Simulation summary

Crystal & Symmetry & Method & Result \\
\hline
beta-TiPt & - & WC & formation energy -0.77 eV/atom \\
ordered Cs0.5Na0.5BiTi2O6 & Amm2, no. 38 & PBEsol & volume 13.6 Å³/atom \\